DFT results

SnGaMn [I4mm], biaxial ε∥ = +1%, (001) plane by LDA (VWN) -> near-Fermi-level density of states (DOS, window half-width ≈ 0.4 eV) 0.748 states/eV per atom, largest local magnetic moment (spin contribution) 3.177 Bohr magnetons